Simulation summary

SrCaPd (P21/c) by DFT (r2SCAN) -> Sr 4d contribution to N(EF) in states per eV per Sr atom 0.43, Ca 3d contribution to N(EF) in states per eV per Ca atom 0.39, Pd 4d contribution to N(EF) in states per eV per Pd atom 0.083
orthorhombic Ca2LaZn2 (Cmcm, no. 63) by DFT (r2SCAN) -> Ca 3d contribution to N(EF) in states per eV per Ca atom 0.58, La 5d contribution to N(EF) in states per eV per La atom 0.82, La 4f contribution to N(EF) in states per eV per La atom 0.13, Zn 3d contribution to N(EF) in states per eV per Zn atom 0.007
orthorhombic La3Pt2Ga9 (Immm, no. 71) by DFT (r2SCAN) -> La 5d contribution to N(EF) in states per eV per La atom 0.56, La 4f contribution to N(EF) in states per eV per La atom 0.071, Pt 5d contribution to N(EF) in states per eV per Pt atom 0.22, Ga 4s contribution to N(EF) in states per eV per Ga atom 0.043, Ga 4p contribution to N(EF) in states per eV per Ga atom 0.20
rhombohedral Mg4NiRh3 (R-3m, no. 166) by DFT (r2SCAN) -> Ni 3d contribution to N(EF) in states per eV per Ni atom 0.62, Rh 4d contribution to N(EF) in states per eV per Rh atom 0.60
Ca4Zn3Sn (R-3m) by DFT (r2SCAN) -> Ca 3d contribution to N(EF) in states per eV per Ca atom 0.59, Zn 3d contribution to N(EF) in states per eV per Zn atom 0.006, Sn 5s contribution to N(EF) in states per eV per Sn atom 0.022, Sn 5p contribution to N(EF) in states per eV per Sn atom 0.49
hexagonal PrMgPt (P-62m, no. 189) by DFT (r2SCAN) -> Pr 5d contribution to N(EF) in states per eV per Pr atom 1.31, Pt 5d contribution to N(EF) in states per eV per Pt atom 0.19
Sr2Pd3 (Cmce) by DFT (r2SCAN) -> Sr 4d contribution to N(EF) in states per eV per Sr atom 0.18, Pd 4d contribution to N(EF) in states per eV per Pd atom 0.099
hexagonal CaRhSn (P-62m, no. 189) by DFT (r2SCAN) -> Ca 3d contribution to N(EF) in states per eV per Ca atom 0.24, Rh 4d contribution to N(EF) in states per eV per Rh atom 0.45, Sn 5s contribution to N(EF) in states per eV per Sn atom 0.055, Sn 5p contribution to N(EF) in states per eV per Sn atom 0.54